Computed values

ordered Zn$_{0.4}$Cd$_{0.6}$S$_{0.2}$Se$_{0.8}$ (Imm2) ((001)-plane biaxial strain: +0.75%) was studied in AK13, where its calculated band gap equals 2.3 eV.
Within hybrid DFT (HSE06), TiYLa$_2$ (Pmmm) (at the lattice parameters of La$_2$YSc) is found to have a calculated band gap of 0.0 eV.
Within hybrid DFT (HSE06), Zn$_2$Ta (Immm) (at the lattice parameters of TaPd$_2$) is found to have a calculated band gap of 0.0 eV.
ordered Sn$_{0.1}$Si$_{0.3}$Ge$_{0.6}$ (Cm) was studied in CAM-B3LYP, where its calculated band gap equals 3.3 eV.
AuMnS2 (R-3m) (on the lattice of AuCoS2) was studied in DFT-PBEsol, where its calculated band gap equals 0.0 eV.
BiKO$_2$ (C2/c) ((010)-plane biaxial strain: +1%) was studied in hybrid DFT (HSE06), where its calculated band gap equals 2.7 eV.
Within WC, wurtzite magnesium telluride (P6$_3$mc) is found to have a calculated band gap of 2.3 eV. Experiment gives it a band gap of 3.49 eV (β, wurtzite, direct).
Within r2SCAN+D3(BJ), ordered CdBr$_{0.25}$Cl$_{1.75}$ (Pm) is found to have a calculated band gap of 3.8 eV.